Computed values

Q: What does DFT-r2SCAN give for orthorhombic BaAg₃F₆ (Cmmm, #65)?
A: The density is 5.27 g/cm3.

Q: What does DFT-r2SCAN give for tetragonal PbBi₂Nb₂O₉?
A: The density is 8.38 g/cm3.

Q: What does DFT-r2SCAN give for tetragonal In₃Ga (P4/mmm, #123)?
A: The density is 7.09 g/cm3.

Task: estimate the DFT-r2SCAN result for Sc12Ni6Ge (Im-3).
Answer: density 4.48 g/cm3

Q: What does DFT-r2SCAN give for monoclinic K₂NHS₂O₆ (C2/c, #15)?
A: The density is 2.52 g/cm3.
Measurements on K2NHS2O6 (C2/c) find a density of 2.515 g/cm³.

Q: What does DFT-r2SCAN give for monoclinic Ca₄BiO(PO₄)₃ (P2₁/m, #11)?
A: The density is 4.16 g/cm3.

Task: estimate the DFT-r2SCAN result for monoclinic KBS₄O₁₂Cl₄ (Cc, #9).
Answer: density 2.04 g/cm3

Task: estimate the r²SCAN+U result for monoclinic Ba₅Co₅O₁₃Cl (C2/m, #12).
Answer: density 5.95 g/cm3

Q: What does r²SCAN+rVV10 give for Hg2SeS (P-4m2)?
A: The density is 7.80 g/cm3.

Task: estimate the DFT-r2SCAN result for tetragonal GaBF₄ (I4̄2m, #121).
Answer: density 2.83 g/cm3

Q: What does r²SCAN+U give for SrLaCoFeO6 (Cm)?
A: The density is 6.37 g/cm3.

Task: estimate the DFT-r2SCAN result for La2Pd3Ge4Si (P-4m2).
Answer: density 7.79 g/cm3

Task: estimate the DFT-r2SCAN result for BaSr15 (P4/mmm).
Answer: density 2.60 g/cm3

Q: What does DFT-r2SCAN give for Ba6SrCa2 (Fmmm)?
A: The density is 3.01 g/cm3.

Task: estimate the r²SCAN+rVV10 result for tetragonal Hg₂TeSe (P4̄m2, #115).
Answer: density 7.93 g/cm3

Task: estimate the r²SCAN+rVV10 result for orthorhombic Ta₂NiSe₅.
Answer: density 7.65 g/cm3

Q: What does DFT-r2SCAN give for hexagonal Sc₆OsTe₂ (P6̄2m, #189)?
A: The density is 5.94 g/cm3.

Q: What does DFT-r2SCAN give for orthorhombic Ti₃C (Immm, #71)?
A: The density is 4.42 g/cm3.

Q: What does r²SCAN+rVV10 give for Bi2OSF2 (Pmc21)?
A: The density is 8.18 g/cm3.

Q: What does r²SCAN+rVV10 give for U3Sb4 (I-43d)?
A: The density is 10.2 g/cm3.

Q: What does r²SCAN+rVV10 give for orthorhombic Ba(H₂PO₂)₂ (Ccce, #68) (remark: elastically unstable)?
A: The density is 3.07 g/cm3.
Experimentally, Ba(H2PO2)2 (phase not stated) has a density of 2.9 g/cm³ (powder).

Task: estimate the DFT-r2SCAN result for MnPdAu4 (C2/m) (remark: elastically unstable).
Answer: density 15.6 g/cm3

Task: estimate the DFT-r2SCAN result for monoclinic CoMn₂S₄ (C2/m, #12).
Answer: density 4.28 g/cm3

Q: What does DFT-r2SCAN give for tetragonal Fe₂TiIn (P4/mmm, #123)?
A: The density is 7.48 g/cm3.

Q: What does r²SCAN+rVV10 give for monoclinic Ba₃Pd₄Sb₄ (C2/m, #12)?
A: The density is 7.38 g/cm3.

Q: What does DFT-r2SCAN give for rhombohedral Ba₂TiNbS₆ (R3̄m, #166)?
A: The density is 4.34 g/cm3.

Task: estimate the r²SCAN+rVV10 result for tetragonal Sr₂SnSb₄ (P4̄m2, #115).
Answer: density 5.72 g/cm3

Q: What does r²SCAN+rVV10 give for orthorhombic AgBiGeTe₃ (Imm2, #44)?
A: The density is 7.57 g/cm3.

Task: estimate the DFT-r2SCAN result for cubic Rh₂ZrAl (Fm3̄m, #225) (remark: elastically unstable).
Answer: density 8.62 g/cm3

Task: estimate the r²SCAN+U result for orthorhombic Rb₂Ce₂Fe₄O₉ (Cmmm, #65).
Answer: density 5.60 g/cm3

Task: estimate the r²SCAN+rVV10 result for tetragonal CaLaP (I4/mmm, #139).
Answer: density 4.44 g/cm3

Q: What does DFT-r2SCAN give for trigonal Mg₂Pd₄In₃ (P3̄m1, #164) (remark: elastically unstable)?
A: The density is 8.66 g/cm3.